| crystal | symmetry | case | theory | mean atomic volume [Å3/atom] |
|---|---|---|---|---|
| Ga3 Re1 | P42/mnm, tetragonal | - | DFT (PBE) | 19.0 |
| Ag1 Al1 Ni2 | P3m1, trigonal | (10-10) plane strained biaxially by -3.6% | MACE-MPA-0 (machine-learned potential) | 13.2 |
| ordered Ge0.25Si0.75 | P3m1, trigonal | (0001) plane strained biaxially by +3% | r2SCAN meta-GGA | 21.8 |
| CuInAsCl | R3m | - | MACE-MPA-0 (machine-learned potential) | 25.9 |